* a-InGaZnO4 (low density, 5.24 g/cc), In atom (bonded to 5 O; 3.97 Å from the defect) at an O vacancy holding one H (charge +1; as H on metal; the missing O was bonded to 2 Ga and 1 Zn; nearest metals Ga at 1.8 Å, Ga at 2.1 Å, Zn at 2.7 Å, In at 3.6 Å and In at 3.9 Å): LAK on r2SCAN geometries (remark: such values missed their lab check, which had only other elements; a learned potential made the glass) ¹¹⁵In quadrupolar coupling constant C_Q -220 MHz